Compound & Case & Method & Remark & Result \\
\hline
reaction cyclo[C(CH2CH3)CH2CHCHCHCH]* → PhEt* + H* on Ru(10-11) & PhEt: ethylbenzene & RPBE//rev-vdW-DF2 & not checked against measurements & Δ$_{r}$E for separately adsorbed species -0.68 eV \\
SiO$_{2}$ with an amorphous structure & reaction Si-O + H2 → Si-H + H-O of one molecule with one Si-O bond, single typical site: bond length 1.62 Å, Si under attack with 4 O neighbors, departing O with 2 Si neighbors and a bond angle of 139° & r²SCAN on r²SCAN+rVV10 geometries & the same calculation in r2SCAN+rVV10 missed its lab check on reaction energies; a learned potential made the glass & energy change on reaction, starting from the free gas and the gas-free glass (negative when favoured) 1.61 eV \\
bare Mo(110) surface & reaction MoO2Cl2 → MoO2Cl* + Cl* at a full inhibitor layer of hexamethyldisilazane (bound by SiMe3(NHSiMe3) → SiC3H10N* + SiC3H9*; 1.3 per nm²), less one molecule per cell,, 1.54 nm² supercell & r²SCAN+rVV10 & not checked against measurements & reaction energy from the separated reactants to the adsorbed products -5.55 eV \\
the reaction CH2CCH2* → CH2CCH* + H* on Cu(111) & - & RPBE//rev-vdW-DF2 & not checked against measurements & Δ$_{r}$E for separately adsorbed species 0.25 eV \\